1. AgFeS2 (space group #122), (101) facet, terminated by a half-occupied layer of S over Fe, from the bulk band edges: DFT (r2SCAN) E_vac − E_CBM 5.68 eV
2. YRh4Ga2Al (space group #166), (0001) facet, terminated by Y over Rh: DFT (r2SCAN) E_vac − E_F 2.37 eV
3. cubic Y2O3, O vacancy adjacent to an Al-for-Y substitution: DFT (r2SCAN) binding energy E_b (energy released on pairing) for Al_Y^0 + V_O^2+ -> (Al_Y–V_O)^2+ 1.16 eV, binding energy E_b (energy released on pairing) for Al_Y^0 + V_O^+ -> (Al_Y–V_O)^+ 0.69 eV, binding energy E_b (energy released on pairing) for Al_Y^0 + V_O^0 -> (Al_Y–V_O)^0 0.38 eV, binding energy E_b (energy released on pairing) for Al_Y^- + V_O^0 -> (Al_Y–V_O)^- 0.49 eV, binding energy E_b (energy released on pairing) for Al_Y^- + V_O^- -> (Al_Y–V_O)^2- 0.42 eV
4. hexagonal Ti5Si3, dilute limit of P doping: DFT (r2SCAN) (remark: it replaces Si) dissolution energy at saturation 0.01 eV, volume change of the host lattice -2.7 Å³ per solute atom
5. Ba2LaMoO6 (space group #12), (11-1) facet, terminated by O over LaMoO2, from the bulk band edges: r2SCAN+U E_vac − E_CBM 2.80 eV
6. Sr2PO3N (space group #62), interstitial Sr: r2SCAN with HSE06 band edges (remark: further charges may be stable) no-phonon line energy for hole trapping by the defect in charge state +1 3.91 eV, relaxation energy E_rel (hole capture, initial charge +1) 0.76 eV, average phonon energy for hole capture in charge state +1 54 meV, classical nonradiative hole-trapping barrier (defect charge +1 before capture) 3.23 eV, peak emission energy E_em for hole capture at charge +1 (if radiative) 3.14 eV, spectral width of the emission at T = 300 K (h⁺ capture, initial q = +1) 0.54 eV
7. Mo2N (space group #59), (011) facet, terminated by N (out of MoN) over Mo (out of MoN) and Mo: DFT (r2SCAN) surface energy σ 2.87 J m-2
8. MnAl2 (space group Cmcm), (010) surface, ending in Al over Mn: DFT (r2SCAN) outward shift δz of outer Al atoms with respect to mid-slab 0.12 Å